First-principles data

According to DFT-LDA, the (0 0 1) facet of TaTiGe (No. 139) (7.1 Å thick film) (remark: doubtful: it includes the strain energy of another functional's geometry) has a surface energy σ of 1.55 J/m^2.
At the HSE level, a neutral germanium monovacancy in AgGeAsO₅ (No. 15) (calculated in a cell of 32 atoms) shows a calculated highest occupied to lowest unoccupied eigenvalue gap of 1.522 eV, a cell spin magnetic moment of 0.000 μB and a largest local magnetic moment (spin contribution) of 0.505 μB.